DFT results

BeLiBO3 (No. 2) by r2SCAN => elastic constant C11 267 GPa, elastic constant C12 87.7 GPa, elastic constant C13 68.6 GPa, elastic constant C22 307 GPa, elastic constant C23 52.5 GPa, elastic constant C33 97.6 GPa